Computed values

* 4H-SiC in P6₃mc, #186, substitutional vanadium on the Si site next to H at an interstitial site, at a cubic (k) Si lattice site, total spin moment 1 μB in the -1 charge state and 2 μB in the -2 charge state: HISS mass-weighted displacement ΔQ between the charge states (-1/-2) 0.62 amu^½ Å, largest displacement of an atom between the charge states (-1/-2) 0.07 Å
* IrF₆* dissociation to IrF₅* and F* on the Al/Ir-terminated IrAl(110) surface at a preadsorbed CH₃CH(CH₂)CH₃ coverage of 2.9 nm⁻², A = 1.02 nm²: r2SCAN+rVV10//rev-vdW-DF2 (remark: the same calculation in rev-vdW-DF2 missed its lab check on clean surfaces' barriers) activation barrier from the adsorbed reactant 0.17 eV